DFT results

K2UO4 in I4/mmm, (001) surface, 19.8 Å film
functional: DFT (PBEsol)
ionization potential (IP): 4.01 eV

CaCu9Cd2, thin (100)-oriented layer, about 8 Å thick, with Zn for the outermost Cd
functional: hybrid DFT (HSE06)
WF: 4.30 eV

ferroelectric lithium tantalate in R3c, No. 161
functional: LC-ωPBE
theoretical maximum gap around the Fermi energy: 10.92 eV
theoretical energy gap between occupied and unoccupied states: 10.92 eV
measured: band gap 4.7 eV

KInS (001) in Cmcm, No. 63, 9.0 Å film
functional: DFT (r2SCAN)
ionization potential (IP): 3.93 eV